AlB2-type TaB2, +3% biaxial strain in the (10-10) plane, other dimensions held / r2SCAN / mean distance to the nearest neighbour 2.012 Å / shortest distance from Ta to its first shell of neighbours 2.470 Å / longest distance from Ta to its first shell of neighbours 2.497 Å